Formula, Symmetry, Theory, Result, expt.
Hf2Fe12P7, "P-6, no. 174", r²SCAN, magnetic moment per atom 0.01 μB/atom, -
La4Rh3Ga16, "P4/mmm, no. 123", r²SCAN, Rh–Ga nearest-neighbor distance 2.55 Å; nearest-neighbour spacing d(Ga–Ga) 2.61 Å; La–Ga nearest-neighbor distance 3.11 Å, -
SrCr2P2, I4/mmm, r²SCAN, Cr–P nearest-neighbor distance 2.39 Å; Sr–P nearest-neighbor distance 3.26 Å, -
Hf3Co2Cu, Cmmm, r²SCAN, magnitude of the spin contribution to the hafnium magnetic moment in the presence of SOC 0.22 Bohr magnetons; magnitude of the spin contribution to the cobalt magnetic moment in the presence of SOC 1.47 Bohr magnetons; spin contribution to the total magnetic moment with SOC 1.34 μB per formula unit, -
Ag2Au3Ge, "P21/m, no. 11", r²SCAN, imaginary dielectric function ε2 (interband only) at 0.5 eV 83; imaginary dielectric function ε2 (interband only) at 0.75 eV 43; imaginary dielectric function ε2 (interband only) at 1 eV 34; imaginary dielectric function ε2 (interband only) at 1.25 eV 31; imaginary dielectric function ε2 (interband only) at 1.5 eV 30; imaginary dielectric function ε2 (interband only) at 2 eV 26, -
M-type hexaferrite BaM, -, r²SCAN+U, magnetic moment per atom 0.62 μB/atom, saturation moment per atom 0.616 μB (M-type magnetoplumbite)
V2Ru5As, "Pbam, no. 55", r²SCAN, imaginary dielectric function ε2 (interband only) at 3 eV 33; imaginary dielectric function ε2 (interband only) at 5 eV 11, -
LuOsB2, "Pnma, no. 62", r²SCAN, reflectance (λ = 450 nm) 46 %; reflectance (λ = 550 nm) 47 %; reflectance (λ = 633 nm) 50 %; reflectance (λ = 650 nm) 49 %, -
TiTa3B8, "P6/mmm, no. 191", r²SCAN, imaginary dielectric function ε2 (interband only) at 3 eV 8.4; imaginary dielectric function ε2 (interband only) at 5 eV 9.1, -
Ta5Mo4Mn, "P4/mmm, no. 123", r²SCAN, B0 243 GPa, -
BaPd3Sb2, C2/m, r²SCAN, volume 23.6 Å³/atom, -
SnTa3Se6, "P63/mcm, no. 193", r²SCAN, "plasma frequency ωp 2.16 eV; vF,rms 3.77 ×10⁵ m/s; ρ·λ 40.1 ×10⁻¹⁶ Ω m²; smallest intraband plasma frequency 0.72 eV; maximum plasma frequency 2.60 eV; ρ0λ along the best axis 27.8 ×10⁻¹⁶ Ω m²", -